| crystal | symmetry | system | method | net spin on the atom (in its Voronoi cell) [electrons] |
|---|---|---|---|---|
| diamond cubic Si | Fd-3m | Cu on Si's site, charge -2, spin 1/2, about Cs symmetry, nucleus: Si with 4 Si at 2.36 to 2.37 Å, 2.37 Å from the atom with the most spin, mean of 2 alike | DD-PBE0 on HSE06 geometries | 0.029 |